Within r2SCAN, the (010) surface of Mg2AgB3 in Cmcm is found to have a surface energy of 1.22 J/m2. Sr₁₇LaCoTi₆Ge₂O₃₆ in I4mm, no. 107 was studied in r2SCAN, where its bulk modulus equals 140 GPa. BeAlB in F4̄3m, no. 216 was studied in HSE06 with spin-orbit coupling where it matters, averaged at 300 K, over all directions, where its mean hole mass in HSE06 equals 0.31 mₑ. Within r2SCAN, K2Pb3ThF12 in P-6 is found to have a magnetic moment of 0.00 μB/atom.